DFT results

GGA-PBEsol run on Ta3Ir5 (space group Pbam) finished: atomic volume = 15 Å³/atom
PET-OMAD-S+D3(BJ) (machine-learned potential) run on NaLuSO (space group Fdd2) (remark: doubtful: the cell's symmetry or starting geometry may have kept it from a lower structure) finished: atomic volume = 16 Å³/atom
rVV10 run on Ge2Bi2S5 (space group P-3m1) finished: atomic volume = 24 Å³/atom
r²SCAN run on Sc3Au2Cu (space group P4/mmm) finished: atomic volume = 19 Å³/atom
MACE-MPA-0 (machine-learned potential) run on FeNi5 (space group Cmmm) finished: atomic volume = 11 Å³/atom
PET-MAD-S 1.6 (machine-learned potential) run on Mg2Cd2HgSSe4 (space group Pm) finished: atomic volume = 27 Å³/atom
r²SCAN run on TiNi3Zn2 (space group P4/mmm) finished: atomic volume = 12 Å³/atom
GGA-PBEsol run on CdHgSSe (space group P3m1) finished: atomic volume = 27 Å³/atom
r²SCAN run on Sr4LiAg3Te4F4 (space group I-42m) finished: atomic volume = 23 Å³/atom
MACE-MPA-0 (machine-learned potential) run on Ag2SbTe2Se (space group Cmc2_1) finished: atomic volume = 33 Å³/atom
GGA-PBEsol run on CaAg2Ga2 (space group P4/nmm) finished: atomic volume = 20 Å³/atom
SOGGA run on Sc2IrNi3 (space group R-3m) finished: atomic volume = 14 Å³/atom